Simulation summary

| Crystal | Symmetry | Case | Functional | Remark | Seebeck coefficient at 300 K (doping 1e+18 per cm³) [μV/K] | Seebeck coefficient at 300 K (doping 1e+19 per cm³) [μV/K] | Seebeck coefficient at 300 K (doping 1e+20 per cm³) [μV/K] | Seebeck coefficient at 300 K (doping 1e+21 per cm³) [μV/K] |
|---|---|---|---|---|---|---|---|---|
| cubic SrSnO3 | No. 221 | holes | HSE06 + spin-orbit coupling | - | 714 | 516 | 321 | 142 |
| LaCuSe2 | P21/c | holes | r2SCAN + spin-orbit coupling | - | 418 | 228 | 83 | 44 |
| tetragonal Hf3SiO8 | No. 121 | electron transport | r2SCAN + spin-orbit coupling | - | -664 | -467 | -276 | -133 |
| monoclinic Rb3CuO2 | No. 14 | holes | HSE06 + spin-orbit coupling | The holes are so heavy that they may hop rather than move in bands, which the calculation assumes | 766 | 567 | 369 | 170 |